DFT results

Compound & Symmetry & System & Theory & Result \\
\hline
NbTiHfN3 & #156 & (11-20) surface plane, 4.6 Å thick & HSEsol+SOC & calculated Eg 0.0 eV \\
AgPt8 & #162 & (0001) surface plane, 6.8 Å thick & SevenNet-l3i5 (machine-learned potential) & surface energy γ 1.3 J/m^2 \\